[r²SCAN ΔSCF on HSE06 geometries] amorphous Al2O3 on amorphous SiO2, O atom (bonded to 1 Si at 1.77 Å and 2 Al at 1.89 to 1.92 Å; 1.7 Å from the defect's centre; 0.4 Å into the amorphous SiO2 from the interface) at an O vacancy (charge +2; 1.2 Å into the amorphous Al2O3 from the interface) in a stack (remark: atoms' shifts narrowly missed their lab check; one small model of the interface; includes a wider rearrangement of the stack): O 1s CLS vs. the same atom with the defect absent = 3.72 eV
[RPBE ΔSCF on r²SCAN+rVV10 geometries] uncovered (111) face of CoSi₂ with a terminal silicon–cobalt–silicon trilayer, O atom (bonded to H and C, and to Si of the surface) of intact adsorbed EtOH, surface coverage 0.91 nm⁻² (remark: not checked against measurements): core-level O 1s binding-energy shift (relative to O bonded to H and C in gaseous EtOH, after adding the adsorbate-free surface's work function) = 0.43 eV
[HSE06 ΔSCF on r²SCAN geometries] non-crystalline Ga₂O₃, O atom (of those within 4 Å) whose 1s level changes most at an O vacancy holding one H (charge +1) (remark: not checked against measurements; a learned potential made the glass; without the cell's charged background, about 0.2 eV higher per unit of positive charge; some sites include a lasting rearrangement of the glass): mean O 1s core-level binding-energy shift over 12 sites (relative to the O mean in the defect-free film) = 0.40 eV, XPS binding-energy shift of O 1s from the oxygen average in the defect-free film (lowest value among 12 sites) = -1.06 eV, O 1s BE shift vs. the defect-free film's O mean (highest of 12 sites) = 1.24 eV
[r²SCAN ΔSCF] amorphous In-Ga-Zn oxide (In:Ga:Zn = 3:1:2), O atom (neighbours Ga at 1.84 Å (which has 4 O), Zn at 2.00 Å (4 O), In at 2.25 Å (6 O)), defect-free, quenched sample 5 (remark: not checked against measurements; a learned potential made the glass): O 1s XPS binding energy shift vs. the mean over O atoms in the defect-free film = -0.03 eV
[HSE06 ΔSCF] amorphous Al2O3 on amorphous InGaZn4O7, O atom (bonded to 1 H at 0.97 Å, 1 Al at 1.80 Å and 1 Zn at 2.01 Å; bonded to the added H; 0.1 Å into the amorphous InGaZn4O7 from the interface) at C on O's site with added H (charge 0; spin moment 1 μB; 1.4 Å into the amorphous InGaZn4O7 from the interface) in a stack (remark: atoms' shifts narrowly missed their lab check; one small model of the interface; the mean of any spin-split line; includes a wider rearrangement of the stack; a lower structure may be missing): oxygen 1s binding energy minus its average over the interior of the amorphous InGaZn₄O₇ lacking the defect = 2.36 eV
[PBEsol ΔSCF on HSE06 geometries] SiO₂/4H-SiC(112̄0) interface, O atom (bonded to 2 Si at 1.61 to 1.62 Å with an angle of 130°; 4.1 Å into the amorphous SiO2 from the interface) in a stack (remark: atoms' shifts narrowly missed their lab check; one small model of the interface): O 1s XPS peak shift towards higher binding energy from the average position inside the amorphous SiO₂ = -0.16 eV, initial-state component of the oxygen 1s chemical shift from the mean peak position inside the amorphous SiO₂ = -0.09 eV, final-state (relaxation) component of the O 1s chemical shift referenced to the mean peak position inside the amorphous SiO₂ = -0.07 eV
[LAK ΔSCF on r²SCAN geometries] a-InGaO (In:Ga = 1:2), O atom (of a hydroxyl; neighbours In at 2.16 Å (which has 6 O), In at 2.20 Å (5 O), Ga at 2.26 Å (6 O); H at 0.989 Å; 0.99 Å from the defect) at interstitial H (charge +1; as a hydroxyl; nearest metals Ga at 2.3 Å, In at 2.5 Å, In at 2.5 Å, Ga at 2.7 Å and Ga at 2.9 Å) (remark: a learned potential made the glass; without the cell's charged background, about 0.2 eV higher per unit of positive charge): O 1s XPS binding energy shift vs. the mean over O atoms in the defect-free film = 1.29 eV
[r²SCAN ΔSCF on HSE06 geometries] amorphous HfO2 on amorphous In3GaZn2O8, O atom (bonded to 1 Ga at 1.91 Å, 1 In at 2.16 Å and 1 Hf at 2.27 Å; 2.9 Å from the defect's centre; 2.1 Å into the amorphous In3GaZn2O8 from the interface) at N on O's site with added H (charge 0; 2.4 Å into the amorphous In3GaZn2O8 from the interface) in a stack (remark: atoms' shifts narrowly missed their lab check; one small model of the interface; a lower structure may be missing): oxygen 1s binding energy minus its average over the interior of the amorphous In₃GaZn₂O₈ lacking the defect = -0.15 eV